With r2SCAN, we obtain for polar orthorhombic (Pca21) ZrO2 with Si on 6.25% of the cation sites (stress-free, one quasi-random Zr30Si2O64 cell, single domain, axis 1 the long one and 3 along the polarization as counted from fluorite) (remark: not checked against measurements; the polar phase is strongly distorted) a piezoelectric tensor component e33 of -1.60 C/m2, a piezoelectric tensor component e31 of -1.98 C/m2, a piezoelectric tensor component e32 of -1.64 C/m2, a piezoelectric tensor component e15 of -0.37 C/m2 and a piezoelectric tensor component e24 of 0.79 C/m2. With r2SCAN, we obtain for layer-ordered wurtzite AlN with La on 16.7% of cation sites, all in every second (0001) cation layer (stress-free, Al40La8N48 cell, single domain) (remark: not checked against measurements) a piezoelectric tensor component e33 of 1.06 C/m2, a piezoelectric tensor component e31 of -0.46 C/m2, a piezoelectric tensor component e15 of -0.55 C/m2 and a piezoelectric modulus e31,f of a laterally clamped film of -0.79 C/m2. Calculations on Ca-doped wurtzite ZnO with Ca on 8.33% of cation sites ((0001) film at -3% biaxial strain, one quasi-random Zn44Ca4O48 cell, single domain) with PBEsol (remark: not checked against measurements) yield a piezoelectric tensor component e33 of 0.92 C/m2, a piezoelectric tensor component e31 of -0.80 C/m2, a piezoelectric tensor component e15 of -0.61 C/m2 and a piezoelectric modulus e31,f of a laterally clamped film of -1.24 C/m2. Calculations on wurtzite GaN with Mg on 4.17% of the cation sites and Si on 4.17% of the cation sites (stress-free, one quasi-random Ga44Mg2Si2N48 cell, single domain) with LDA (remark: not checked against measurements) yield a piezoelectric tensor component e33 of 0.85 C/m2, a piezoelectric tensor component e31 of -0.47 C/m2, a piezoelectric tensor component e15 of -0.33 C/m2 and a piezoelectric modulus e31,f of a laterally clamped film of -0.69 C/m2. Calculations on Pca2₁ Hf0.5Zr0.5O2 with 6.25% Ti on the cation sites ((111) film at +2% biaxial strain, one quasi-random Hf15Zr15Ti2O64 cell, single domain, axis 1 the long one and 3 along the polarization as counted from fluorite) with LDA (remark: not checked against measurements) yield a piezoelectric tensor component e33 of -1.96 C/m2, a piezoelectric tensor component e31 of -2.87 C/m2, a piezoelectric tensor component e32 of -2.23 C/m2, a piezoelectric tensor component e15 of -0.54 C/m2 and a piezoelectric tensor component e24 of 0.70 C/m2. With HSE06, we obtain for wurtzite AlN with Li on 2.08% of the cation sites and Ti on 4.17% of the cation sites (stress-free, one quasi-random Al45Ti2LiN48 cell, single domain) (remark: not checked against measurements) a piezoelectric tensor component e33 of 1.64 C/m2, a piezoelectric tensor component e31 of -0.59 C/m2, a piezoelectric tensor component e15 of -0.29 C/m2 and a piezoelectric modulus e31,f of a laterally clamped film of -1.13 C/m2. With LDA, we obtain for cation-codoped polar orthorhombic ZrO2 containing In (12.5% of cation sites) and Nb (12.5% of cation sites) (stress-free, one quasi-random Zr24In4Nb4O64 cell, single domain, axis 1 the long one and 3 along the polarization as counted from fluorite) (remark: not checked against measurements) a piezoelectric tensor component e33 of -1.94 C/m2, a piezoelectric tensor component e31 of -1.99 C/m2, a piezoelectric tensor component e32 of -1.82 C/m2, a piezoelectric tensor component e15 of -0.28 C/m2 and a piezoelectric tensor component e24 of 0.78 C/m2. Calculations on cation-codoped polar orthorhombic ZrO2 containing Mg (3.12% of cation sites) and W (3.12% of cation sites) (stress-free, one quasi-random Zr30MgWO64 cell, single domain, axis 1 the long one and 3 along the polarization as counted from fluorite) with LDA (remark: not checked against measurements) yield a piezoelectric tensor component e33 of -1.80 C/m2, a piezoelectric tensor component e31 of -1.44 C/m2, a piezoelectric tensor component e32 of -1.72 C/m2, a piezoelectric tensor component e15 of -0.21 C/m2 and a piezoelectric tensor component e24 of 0.77 C/m2.